First-principles data

| crystal | space group | system | theory | remark | result |
|---|---|---|---|---|---|
| Sn3Ti5 | P63/mcm | - | optB86b-vdW | - | density of states within about 0.4 eV of the Fermi level 0.965 states/eV per atom |
| Cr2W3 | P4/mmm | (101) facet, d_slab = 11.9 Å | PET-OMat-S (machine-learned potential) | - | surface energy 3.4 J/m2 |
| FeYF6 | Fm-3m | (001) facet, d_slab = 8.2 Å | PBEsol | - | largest spin moment on one atom 3.885 μB |
| Pb6Sn2Se7Te | Pm | neutral Sn interstitial, 32-atom cell, from the pure elements | r2SCAN+SOC | doubtful: it includes the strain energy of another functional's geometry | formation energy 2.0 eV |